Task: estimate the r²SCAN+rVV10 result for CsAgHg2Si2Te6 [P2/c].
Answer: formation enthalpy -0.30 eV/atom

Q: What does r²SCAN give for CuAuBe4 [F-43m]?
A: The formation enthalpy is -0.18 eV/atom.

Q: What does r²SCAN give for SrThRh2 [Pmmn]?
A: The formation enthalpy is -0.67 eV/atom.

Task: estimate the r²SCAN+rVV10 result for GeSi4H2Cl [C2/m].
Answer: formation enthalpy -0.18 eV/atom